Calculated properties

Compound; Space group; System; Method; Directional harmonic mean hole mass ⟨1/mh*⟩⁻¹ [m_e]; E(ε) − E(0) [meV atom⁻¹]; Average in-plane normal stress (+ tensile, − compressive) [GPa]
W3MoS6Te2; Pm; +1.5% biaxial strain in the (001) plane; r2SCAN+D3(BJ); 0.765; 6.533; 3.518